WMoO6 (space group P21/c) by r²SCAN -> elastic constant C11 133 GPa, elastic constant C12 5.9 GPa, elastic constant C13 -67.7 GPa, elastic constant C22 139 GPa, elastic constant C23 31.1 GPa, elastic constant C33 239 GPa